Simulation summary

Boltzmann equation in r²SCAN run on Ag₂BiZn₂GaTe₂O₁₂ in I4₁/acd, temperature: 300 finished: orientationally averaged κ_lat at room temperature from r2SCAN = 1.44 W m-1 K-1, lowest directional κL at room temperature (r2SCAN, phonon BTE) = 1.16 W m-1 K-1, max-to-min anisotropy ratio of the phonon thermal conductivity at room temperature from r²SCAN BTE calculations = 1.35, mode-averaged phonon linewidth normalized by frequency at room temperature with the r2SCAN meta-GGA = 4.2 %, fractional contribution of intermode tunnelling to κph at room temperature from the phonon Boltzmann equation in r2SCAN = 37.41 %
r2SCAN meta-GGA run on Al2H3F3 in P1 finished: electronic part of the relative permittivity at the r²SCAN level = 2.52
r2SCAN meta-GGA run on LiNbWO₆ in R3 finished: ε(0) = 35.9
r2SCAN meta-GGA run on Zr₃GaN in Pm-3m finished: V/N = 17.4 Å³/atom
r2SCAN meta-GGA run on Ba₄Pd₃Si₁₆As₄ in P-43n finished: total magnetic moment per atom = 0.00 μB per atom
r2SCAN meta-GGA run on CaSi₇As₂ in Amm2 finished: V/N = 21.5 Å³/atom
the Bethe-Salpeter equation (on r²SCAN's bands) run on alpha-PbO2-type SnO2 in Pbcn finished: lowest singlet exciton binding energy from the Bethe–Salpeter equation = 0.184 eV, singlet–triplet energy gap ΔEST = 10.4 meV, energy of the first non-dark singlet exciton relative to the lowest singlet = 0.000 meV, E(first bright exciton) − E(S1) = 115 meV [measured: SnO2 (rutile, P42/mnm): exciton binding energy = 0.033 eV (single crystal, 1.3 K, Rydberg of series n = 2 to 5, exciton absorption series)]
r2SCAN meta-GGA run on MoAlGe in P3₁12 finished: total magnetic moment per atom = 0.00 μB per atom
Boltzmann equation in the hybrid HSE06 run on KZnGa2P3 in Ama2, temperature: 300 finished: average κL at room temperature (HSE06, BTE) = 1.97 W m-1 K-1, HSE06 Boltzmann-transport lattice thermal conductivity κl along the poorest-conducting direction at room temperature = 1.69 W m-1 K-1, ratio of maximum to minimum directional lattice thermal conductivity at room temperature from the Boltzmann transport equation with HSE06 = 1.47, mean phonon Γ/ω (HSE06, 300 K) = 3.7 %, off-diagonal share of the lattice thermal conductivity at room temperature in an HSE06 BTE calculation = 14.23 %
r2SCAN meta-GGA run on AgCuF5 in C2/c finished: D_calc = 4.82 g cm⁻³, E_compound − E_competing phases = -9 meV atom⁻¹, cohesive energy of the solid = 3.12 eV per atom
r²SCAN+U run on FeGaRh₂O₆ in Pc finished: total magnetic moment per atom = 0.00 μB per atom
r2SCAN meta-GGA run on Ni₂CoIr₃S₈ in R-3m finished: V/N = 16.2 Å³/atom